{"compound": "NbBa2LiO6", "space_group": "Fm-3m", "method": "SOGGA", "bulk modulus B_0 [GPa]": 89}
{"compound": "InS3", "space_group": "P1", "method": "HSE06+D3(BJ)", "bulk modulus B_0 [GPa]": 23}
{"compound": "Ru7Co", "space_group": "Fm-3m", "method": "PBEsol", "bulk modulus B_0 [GPa]": 333}
{"compound": "Ga3La2Eu", "space_group": "P4/mmm", "method": "PET-OMat-S (machine-learned potential)", "bulk modulus B_0 [GPa]": 45}
{"compound": "Al3Ge", "space_group": "Pm-3m", "method": "PBEsol+D3(BJ)", "bulk modulus B_0 [GPa]": 85}
{"compound": "Al3IrTa2", "space_group": "P63/mmc", "method": "HSE06", "bulk modulus B_0 [GPa]": 203}
{"compound": "Ga2CuTe4", "space_group": "P-42m", "method": "PBEsol", "bulk modulus B_0 [GPa]": 39}
{"compound": "AlGaInP3", "space_group": "Imm2", "method": "PBEsol", "bulk modulus B_0 [GPa]": 79}